First-principles data

When a dilute Pt solute in Mo4N3 (Imm2) is calculated with r²SCAN, the enthalpy of solution of Pt is 1.82 eV, the solution enthalpy ΔH_sol of Pt at the solid solubility limit is 2.52 eV and the Pt impurity relaxation volume Ω_rel is 2.3 Å^3. We ran r²SCAN on a dilute Pt solute in Ti5MoN6 (C2/m) and found that its enthalpy of solution of Pt is 4.05 eV, its solution enthalpy ΔH_sol of Pt at the solid solubility limit is 4.75 eV and its Pt impurity relaxation volume Ω_rel is 5.7 Å^3.